First-principles data

rev-vdW-DF2//r2SCAN+rVV10 run on amorphous InGaZnO4 with 6.9×10¹⁴ OH/cm², reaction O-MoO2Cl* + H2O → O-MoO2(OH)* + HCl (co-reactant's ligand exchange; following O-H* + MoO2Cl2 → O-MoO2Cl* + HCl; the grafted Mo is bonded to one O and one OH of the surface), 1.16 nm² supercell (remark: not checked against measurements; one patch of a glass that a learned potential made) finished: ΔE_ads before reaction (negative if bound) = -0.98 eV, energy of the separated products relative to the separated reactants = 0.31 eV, reaction energy at the most stable site found, from separated reactants to separated products = 0.12 eV
r2SCAN+rVV10 run on α-cristobalite SiO2(101) with 4.9 single Si-OH groups per nm², reaction O-H* + HfCp(NMe2)3 → O-Hf(C5H5)(NMe2)2* + HNMe2 (first ligand exchange), 1.63 nm² supercell (remark: not checked against measurements) finished: ΔE_ads before reaction (negative if bound) = -1.10 eV, energy of the separated products relative to the separated reactants = -1.55 eV, reaction energy at the most stable site found, from separated reactants to separated products = -1.80 eV, pre-desorption reaction energy, from separated reactants to adsorbed products = -2.26 eV, energy needed to release the adsorbed product into the gas phase = 0.71 eV
rev-vdW-DF2//r2SCAN+rVV10 run on α-MoO3 (010), clean surface, ligand transfer O* + CCl4 → O-CCl3* + Cl*, which hands Cl to a top Mo atom (originally bonded to 6 O), 1.29 nm² supercell (remark: not checked against measurements; the slab may be too thin) finished: adsorption energy of the reactant in the initial state, negative when bound = -0.22 eV, ΔE_rxn (separated reactants → product) = 0.49 eV
ωB97M-V//r2SCAN+rVV10 run on bare tetragonal SrTiO3(001), TiO2-ended, etch step CF3I(g) → CF3 (on 1 O and 1 Ti) + I (on 1 Ti) (CF3I breaking its C-I bond), 1.21 nm² cell (remark: not checked against measurements) finished: adsorption energy of the reactant in the initial state, negative when bound = -0.58 eV, ΔE_rxn (separated reactants → product) = -2.67 eV
r2SCAN+rVV10 run on bare silicon (001) wafer surface, 2×1 reconstructed, reaction AsH2C(CH3)3(g) → AsHC(CH3)3* + H* (dissociative adsorption) at neighbouring atoms of two dimers in one row (bare Si and bare Si), 2.36 nm² supercell (remark: not checked against measurements) finished: ΔE_ads before reaction (negative if bound) = -1.50 eV
r2SCAN+rVV10 run on Si0.5Ge0.5(100), with OH on each dimer's Si and H on its Ge, on alternate sides of the row, etch step (*Ge)(*GeH)(*Si)Si(OH) + HF(g) → (*Ge)(*GeH)(*Si)SiF + H2O(g) (HF replacing OH), at the Si that starts bonded to O at 1.66, Si at 2.36, Ge at 2.40 and Ge at 2.47 Å, whose 1.66 Å bond breaks, 1.22 nm² cell (remark: not checked against measurements; one random arrangement of the alloy) finished: energy of adsorption before reaction (negative = favourable) = -0.70 eV, ΔE_rxn with reactants and products at infinite separation = -0.40 eV, energy change on forming the adsorbed products from the separated reactants = -0.75 eV, energy required to desorb the volatile reaction product = 0.35 eV
HSE06-D3(BJ)//r2SCAN+rVV10 with a ωB97M-V cluster correction run on 2×1-reconstructed Ge(001), otherwise H-terminated, reaction PH3(g) → PH2* + H* (dissociative adsorption; PH2 goes to the Ge atom and H to the Sn atom) at the two atoms of one dimer (bare Ge and bare Sn), 2.56 nm² supercell (remark: not checked against measurements) finished: ΔE_ads before reaction (negative if bound) = -1.03 eV, reaction energy ΔE, separated reactants → product = -1.46 eV
RPBE//r2SCAN+rVV10 run on adsorbate-free Rh(111), reaction N2H4 → NHNH2* + H* (dissociative adsorption), 0.99 nm² supercell (remark: not checked against measurements; its electronic state is in doubt; r2SCAN+rVV10's magnetism here may be an artefact) finished: ΔE_ads before reaction (negative if bound) = -0.58 eV, reaction energy ΔE, separated reactants → product = -0.48 eV, E(product, best site found) − E(separated reactants) = -0.83 eV
RPBE//r2SCAN+rVV10 run on fluorinated α-Al2O3(0001), with 15.3 F per nm², ligand transfer F* + BBr3 → Br* + BFBr2, which hands Br to a top Al atom (originally bonded to 3 O and 3 F), 1.37 nm² cell (remark: not checked against measurements) finished: adsorption energy of the reactant in the initial state, negative when bound = 0.19 eV, reaction energy with the surface in its lowest-energy configuration found, separated reactants to separated products = 1.00 eV
r2SCAN+rVV10 run on β2(2×4) GaAs (001) slab with an otherwise bare surface, reaction PH3(g) + CH3* → PH2* + CH4(g) (exchange with a surface group; the molecule's H atom bonds to the surface group's C atom, and the rest of the molecule stays on the surface) at a surface Ga atom at the trench's edge, with an H-terminated As neighbour, 2.55 nm² supercell (remark: not checked against measurements) finished: ΔE_ads before reaction (negative if bound) = -0.81 eV, energy of the separated products relative to the separated reactants = -0.10 eV, pre-desorption reaction energy, from separated reactants to adsorbed products = -0.35 eV, energy needed to release the adsorbed product into the gas phase = 0.25 eV
ωB97M-V//r2SCAN+rVV10 run on NH2/NH-terminated β-Si3N4(0001) (6.0 NH2 nm⁻², 6.0 NH nm⁻²), reaction N-H* + GaEt3 → N-GaEt2* + C2H6 (first ligand exchange), 1.50 nm² supercell (remark: not checked against measurements) finished: ΔE_ads before reaction (negative if bound) = -1.23 eV, energy of the separated products relative to the separated reactants = -0.93 eV, reaction energy at the most stable site found, from separated reactants to separated products = -1.21 eV, pre-desorption reaction energy, from separated reactants to adsorbed products = -1.25 eV, energy needed to release the adsorbed product into the gas phase = 0.32 eV
r2SCAN+rVV10 run on fluorinated β-Ga2O3 (010) surface with an F coverage of 11.6 nm⁻², ligand transfer F* + CCl4 → Cl* + CFCl3, which hands Cl to a top Ga atom (originally bonded to 3 F and 2 O), 1.37 nm² supercell (remark: not checked against measurements; the surface is metastable, as it has a lower form) finished: adsorption energy of the reactant in the initial state, negative when bound = -0.68 eV, energy of the adsorbed product state with respect to the separated reactants = -0.66 eV
ωB97M-V//r2SCAN+rVV10 run on AlN(10-10) with adsorbed NH2 (one per top Al) and H (one per top N), reaction N-H* + Hf(NMe2)4 → N-Hf(NMe2)3* + HNMe2 (first ligand exchange), 0.93 nm² supercell (remark: not checked against measurements) finished: ΔE_ads before reaction (negative if bound) = -1.17 eV, energy of the separated products relative to the separated reactants = -0.96 eV, reaction energy at the most stable site found, from separated reactants to separated products = -1.04 eV, pre-desorption reaction energy, from separated reactants to adsorbed products = -1.45 eV, energy needed to release the adsorbed product into the gas phase = 0.50 eV
ωB97M-V//r2SCAN+rVV10 with a CCSD(T) cluster correction run on H-covered 4H-SiC(11-20), reaction NH2(g) + H* → NH3(g) (abstraction by a radical) at a surface Si atom, 1.07 nm² cell (remark: not checked against measurements) finished: ΔE_ads before reaction (negative if bound) = -0.15 eV, energy of the separated products relative to the separated reactants = -0.84 eV, pre-desorption reaction energy, from separated reactants to adsorbed products = -1.06 eV, energy needed to release the adsorbed product into the gas phase = 0.22 eV
HSE06-D3(BJ)//r2SCAN+rVV10 with a ωB97M-V cluster correction run on Ge(100)-(2×1), with one H on each dimer atom, etch step (*Ge)2(*GeH)GeF + HF(g) → (*Ge)2GeF2 + *GeH2 (HF breaking the Ge-Ge dimer bond), 1.28 nm² cell (remark: not checked against measurements) finished: energy of adsorption before reaction (negative = favourable) = -0.43 eV, ΔE (separated reactants → product) = -0.65 eV
ωB97M-V//r2SCAN+rVV10 run on bare anatase TiO2(101), etch step *TiF2 + HF(g) → *TiF2-F + H (on 1 O) (HF splitting its H-F bond; once the site has reacted with 2 HF), 1.16 nm² cell (remark: not checked against measurements) finished: adsorption energy of the reactant in the initial state, negative when bound = -0.67 eV, ΔE_rxn (separated reactants → product) = -0.40 eV
HSE06-D3(BJ)//r2SCAN+rVV10 run on CuCl2(001), ligand transfer Cl* + Al(CH3)3 → CH3* + AlCl(CH3)2, which hands CH3 to a top Cu atom (originally bonded to 4 Cl), 1.67 nm² cell (remark: not checked against measurements; a lower magnetic state may exist; its electronic state is in doubt) finished: adsorption energy of the reactant in the initial state, negative when bound = -0.52 eV, ΔE (separated reactants → separated products) = 0.37 eV, energy of the adsorbed product state with respect to the separated reactants = 0.31 eV, energy of the desorbed gaseous product relative to its adsorbed state = 0.06 eV
rev-vdW-DF2//r2SCAN+rVV10 run on bare TiC(100), etch step HF(g) → F (on 1 Ti) + H (on 1 C) (HF breaking its H-F bond), 1.21 nm² cell (remark: not checked against measurements) finished: adsorption energy of the reactant in the initial state, negative when bound = -0.46 eV, ΔE_rxn (separated reactants → product) = -1.10 eV
rev-vdW-DF2//r2SCAN+rVV10 run on clean Si0.75Ge0.25(001)-2×1, strained to the lattice of Si (−1.0%), reaction Si2H6(g) → Si2H5* + H* (dissociative adsorption; Si2H5 goes to the Ge atom and H to the Si atom) at the two atoms of one dimer (bare Si and bare Ge), 2.36 nm² cell (remark: not checked against measurements; one random arrangement of the alloy) finished: ΔE_ads before reaction (negative if bound) = -0.59 eV, reaction energy ΔE, separated reactants → product = -1.85 eV
RPBE//r2SCAN+rVV10 run on bare (111) facet of bixbyite-structured In2O3, ligand transfer O* + Htfac → O-H* + tfac* (tfac = trifluoroacetylacetonate), which hands tfac to a top In atom (originally bonded to 5 O), 1.78 nm² supercell (remark: not checked against measurements) finished: adsorption energy of the reactant in the initial state, negative when bound = 0.39 eV, ΔE_rxn (separated reactants → product) = 0.19 eV, reaction energy (from the separated reactants to the product, in the surface's lowest form found) = -0.10 eV
HSE06-D3(BJ)//r2SCAN+rVV10 run on δ-ZnCl2(100), ligand transfer Cl* + H(Me2amd) → Me2amd* + HCl (Me2amd = N,N'-dimethylacetamidinate), which hands Me2amd to a top Zn atom (originally bonded to 4 Cl), 1.82 nm² cell (remark: not checked against measurements) finished: adsorption energy of the reactant in the initial state, negative when bound = -1.09 eV, reaction energy with the surface in its lowest-energy configuration found, separated reactants to separated products = 0.35 eV
r2SCAN+rVV10 run on clean Si(001)-(2×1) with a single substitutional P in the top layer, at the nearest equivalent site not directly bonded to the reaction site, reaction PH3(g) → PH2* + H* (dissociative adsorption) at the two atoms of one dimer (bare Si and bare Si), 2.36 nm² supercell (remark: not checked against measurements; the adsorbed state is at another site) finished: ΔE_ads before reaction (negative if bound) = -1.31 eV
HSE06-D3(BJ)//r2SCAN+rVV10 run on α-AlF3(01-12) at the hexacoordinated surface site, ligand transfer F* + BCl3 → Cl* + BFCl2, which hands Cl to a top Al atom (originally bonded to 6 F; already with 2 Cl in place of as many F), 1.92 nm² supercell (remark: not checked against measurements) finished: adsorption energy of the reactant in the initial state, negative when bound = -1.03 eV, energy of the adsorbed product state with respect to the separated reactants = 1.53 eV
HSE06-D3(BJ)//r2SCAN+rVV10 run on (110) ZnF2, ligand transfer F* + SiHCl(CH3)2 → Cl* + SiHF(CH3)2, which hands Cl to a top Zn atom (originally bonded to 5 F), 1.65 nm² supercell (remark: not checked against measurements) finished: adsorption energy of the reactant in the initial state, negative when bound = -1.06 eV, ΔE (separated reactants → separated products) = -0.50 eV, energy of the adsorbed product state with respect to the separated reactants = -1.02 eV, energy of the desorbed gaseous product relative to its adsorbed state = 0.53 eV, reaction energy with the surface in its lowest-energy configuration found, separated reactants to separated products = -0.60 eV